Computed values

We ran r²SCAN and r²SCAN+rVV10 on CdMgSSe [R3m] (remark: signs depend on the cell's orientation) and found that its Pockels coefficient (r33) is 1.78 pm/V, its Pockels coefficient (r22) is -1.62 pm/V, its Pockels coefficient (r13) is -0.87 pm/V and its Pockels coefficient (r51) is -0.68 pm/V.